Calculated properties

monoclinic C<sub>8</sub>H<sub>12</sub>CaN<sub>2</sub>O<sub>8</sub> (space group P2<sub>1</sub>/c, No. 14) was studied in r²SCAN+rVV10, where its modulus of the nitrogen nuclear quadrupole coupling e²Qq/h equals 4.05 MHz and its highest pure quadrupole resonance frequency of nitrogen equals 3.13 MHz.
Within r2SCAN meta-GGA, AgBiCu2F8 (space group I422) is found to have a m<sub>e</sub>* (DOS) of 14 m_e, an effective density of states at the conduction band edge at 300 K of 1.4e+21 per cm³, an energy offset of the next same-spin conduction band of 0.00 eV, a valence band DOS mass of 39 m_e, a valence band effective density of states N<sub>v</sub> at 300 K of 6.1e+21 per cm³ and a VB1–VB2 splitting in the spin channel of the VBM of 0.00 eV.
Within r²SCAN+U, orthorhombic FeO<sub>5</sub>Te<sub>2</sub> (space group Pna2<sub>1</sub>, No. 33) is found to have an effective mass of holes in the a direction of 19 m_e.
Within r2SCAN meta-GGA, Sc4Mg5Ni2 (space group P2/m) (remark: metallic, and in good metals electrons carry most of the heat) is found to have a B/G of 2.47, a longitudinal wave speed c<sub>L</sub> of 5.17 km s⁻¹, a shear wave velocity of 2.65 km s⁻¹, a mean acoustic wave velocity of 2.97 km s⁻¹, a Debye temperature θ<sub>D</sub> of 320 K and a minimum lattice thermal conductivity of 0.76 W/mK.
monoclinic Na<sub>2</sub>Pu<sub>2</sub>Se<sub>6</sub>Ti (space group C2/m, No. 12) was studied in r²SCAN+rVV10, where its unscreened plasma frequency equals 0.29 eV, its Fermi velocity v<sub>F</sub> (rms) equals 1.74 ×10⁵ m/s, its lowest Drude plasma frequency equals 0.10 eV, its maximum plasma frequency equals 0.39 eV, its ρ × λ (best axis) equals 738 ×10⁻¹⁶ Ω m² and its current spin polarization equals 100 %.
monoclinic Au<sub>2</sub>InSb (space group Pm, No. 6) was studied in r2SCAN meta-GGA, where its interband part of Im ε(ω) at a photon energy of 3 eV equals 8.7 and its interband part of Im ε(ω) at a photon energy of 5 eV equals 3.9.
hexagonal AlB<sub>6</sub>Nb<sub>2</sub> (space group P6/mmm, No. 191) was studied in r2SCAN meta-GGA, where its niobium 4d occupation number per atom equals 4.2, its E<sub>F</sub>-referenced center of mass of the occupied Nb 4d partial DOS equals -4.62 eV, its aluminum 3p occupation number per atom equals 1.3, its E<sub>F</sub>-referenced center of mass of the occupied Al 3p partial DOS equals -8.76 eV, its boron 2p occupation number per atom equals 2.6 and its E<sub>F</sub>-referenced center of mass of the occupied B 2p partial DOS equals -6.32 eV.
Within r²SCAN+U, cubic O<sub>12</sub>SrW<sub>4</sub> (space group Im-3m, No. 229) is found to have a tungsten 5d occupation number per atom of 3.2, an E<sub>F</sub>-referenced center of mass of the occupied W 5d partial DOS of -6.20 eV, an oxygen 2p occupation number per atom of 4.9 and an E<sub>F</sub>-referenced center of mass of the occupied O 2p partial DOS of -5.15 eV.
triclinic Ba<sub>10</sub>Bi<sub>9</sub>LaO<sub>30</sub> (space group P-1, No. 2) was studied in r2SCAN meta-GGA, where its m<sub>h</sub> at 10° to [100] equals 0.64 m_e, its m<sub>h</sub>* at 14° from [1−1−1] equals 0.73 m_e and its m<sub>h</sub>* at 11° from [01−1] equals 2.2 m_e.
Within r2SCAN meta-GGA, La5RhIn2 (space group Pbam) is found to have an avg. Bader charge (La) of 1.11 e, an avg. Bader charge (Rh) of -2.04 e and an avg. Bader charge (In) of -1.76 e.
orthorhombic CaO<sub>4</sub>SnZn (space group Imma, No. 74) was studied in r2SCAN meta-GGA, where its energy above hull (E<sub>hull</sub>) equals 94 meV per atom, its E<sub>coh</sub> equals 4.76 eV/atom, its mass density equals 5.18 g/cm3 and its formation energy E<sub>f</sub> calculated with spin–orbit coupling (SOC) equals -2.156 eV/atom.
WPd9Cu2 (space group P4/mmm) was studied in r2SCAN meta-GGA, where its E<sub>form</sub> equals -0.06 eV/atom.
Within r2SCAN meta-GGA, orthorhombic KMo<sub>2</sub>O<sub>8</sub>Tb (space group Pbcn, No. 60) is found to have an elastic constant C<sub>11</sub> of 105 GPa, an elastic constant C<sub>12</sub> of 20.9 GPa, an elastic constant C<sub>13</sub> of 29.7 GPa, an elastic constant C<sub>22</sub> of 32.3 GPa, an elastic constant C<sub>23</sub> of 24.3 GPa and an elastic constant C<sub>33</sub> of 73.6 GPa.
cubic MoNb (space group Pm-3m, No. 221) was studied in r2SCAN meta-GGA, where its real dielectric function ε<sub>1</sub>(633 nm) equals -3.3 and its optical dielectric constant (imaginary part, 633 nm) equals 20.
monoclinic AgS<sub>4</sub>Sr<sub>2</sub>Y (space group P2/m, No. 10) was studied in r²SCAN + spin-orbit coupling, where its spin splitting of the valence band equals 0.00 meV, its linear-in-k valence-band spin-splitting parameter equals 0.00 eV Å, its spin splitting Δ<sub>CB</sub> equals 0.00 meV and its spin-splitting parameter α of the conduction band equals 0.00 eV Å.
tetragonal CaMg<sub>2</sub> (space group I4/mmm, No. 139) was studied in r2SCAN meta-GGA, where its interband part of Im ε(ω) at a photon energy of 0.5 eV equals 38, its interband part of Im ε(ω) at a photon energy of 0.75 eV equals 29, its interband part of Im ε(ω) at a photon energy of 1 eV equals 42, its interband part of Im ε(ω) at a photon energy of 1.25 eV equals 25, its interband part of Im ε(ω) at a photon energy of 1.5 eV equals 23 and its interband part of Im ε(ω) at a photon energy of 2 eV equals 12.
Within r2SCAN meta-GGA, VFeCoSi (space group F-43m) is found to have an avg. Bader charge (V) of 1.07 e, an avg. Bader charge (Fe) of -0.47 e, an avg. Bader charge (Co) of -0.43 e and an avg. Bader charge (Si) of -0.17 e.
Within HSE06 hybrid DFT, triclinic C<sub>13</sub>H<sub>16</sub>FN<sub>5</sub>O<sub>2</sub>S<sub>2</sub> (space group P-1, No. 2) is found to have a calculated E<sub>g</sub> (direct) of 4.15 eV and a calculated band gap including spin-orbit coupling of 4.15 eV.
Within r2SCAN meta-GGA, monoclinic CaCuO<sub>3</sub>Sr (space group C2/m, No. 12) is found to have a hole effective mass along the b axis of 0.29 m_e and a m<sub>h</sub> at 6° to [100] of 6.4 m_e.
Within r²SCAN+rVV10, monoclinic Cu<sub>2</sub>PaS<sub>6</sub>Tl<sub>3</sub> (space group C2/m, No. 12) is found to have a Cu–S nearest-neighbor distance of 2.29 Å, a Pa–S nearest-neighbor distance of 2.59 Å and a Tl–S nearest-neighbor distance of 2.76 Å.
trigonal Br<sub>6</sub>LiOsTl (space group P-31c, No. 163) was studied in r²SCAN+rVV10, where its ab-plane effective electron mass equals 14 m_e and its electron effective mass along c equals 39 m_e.
Within r2SCAN meta-GGA, orthorhombic TiVW (space group Imma, No. 74) is found to have a volume of 15.9 A^3/atom.
Within r²SCAN+rVV10, Tl2Ag2UTe4 (space group C2/m) is found to have a modulus of the U atomic spin moment with SO coupling of 2.03 Bohr magnetons.
rhombohedral F<sub>6</sub>GeMn (space group R-3, No. 148) was studied in r²SCAN+U shifted to the HSE06 gap, where its long-wavelength index of refraction equals 1.45, its high-frequency relative permittivity equals 2.12, its real part of the complex refractive index at 589 nm equals 1.46, its long-wavelength refractive-index anisotropy equals 0.003, its birefringence at 589 nm equals 0.004 and its V-number equals 77.